First-principles data

* hafnium silicate (I41/amd), yttrium–yttrium defect pair (Y(Hf)–Y(Hf)), lowest formation energy configuration for each q: HSEsol (remark: the supercell may bias an open shell's anisotropy; not checked against measurements) change in formation energy per unit tensile biaxial strain in the (001) plane for charge state -1 with the Fermi level at the valence band maximum -372 meV/%, rate of change of the formation energy with uniaxial-stress tensile strain along [100], q = -1, Fermi energy at the valence band edge, lowest value over orientations -187 meV/%, maximum strain derivative of the defect formation energy over orientations, uniaxial tension along [100], charge state -1, Fermi level at the VBM -163 meV/%
* gaseous MoCl2(PMe3), name: dichloro(trimethylphosphine)molybdenum: G0W0@ωB97X-D3(BJ)//ωB97X-D3(BJ) (remark: not checked against measurements) binding energy of occupied level 19, counted from the highest, with levels of like energy grouped 23.0 eV, binding energy of occupied level 20, counted from the highest, with levels of like energy grouped 23.3 eV, binding energy of occupied level 21, counted from the highest, with levels of like energy grouped 23.4 eV, binding energy of occupied level 22, counted from the highest, with levels of like energy grouped 25.3 eV
* AlN(0001) after 1.0 HCl per nm² adsorb on a surface having three Al–OH and one Al–H2O per four top-layer Al atoms, lateral cell area of 1.00 nm²: r²SCAN+rVV10 (remark: a rebuilt layer, which a real surface needn't reach; the polar slab has an unscreened field; the starting surface has a lower form) mean QTAIM (Bader) atomic charge of added Cl bonded to 1 Al -0.84 e, d(Cl-Al), mean for added Cl bonded to 1 Al 2.145 Å
* aqueous conversion of [V(C2H5O7P2)(OH)(H2O)3]⁻ (octahedral, triplet, ligand bound by 2 phosphoryl O, protonated at alcohol O and phosphoryl O) to [V(C2H5O7P2)(OH)(H2O)2]⁻ (octahedral, triplet, ligand bound by 3 phosphoryl O, protonated at alcohol O and phosphoryl O), balanced by liquid water; ligand, in any protonation state: 1-hydroxyethane-1,1-diphosphonate: LC-ωPBE-D3(BJ)/SMD//B3LYP-D4 with no outer waters (remark: not checked against measurements) Gibbs energy change under standard-state conditions at 25 °C 0.9 kJ/mol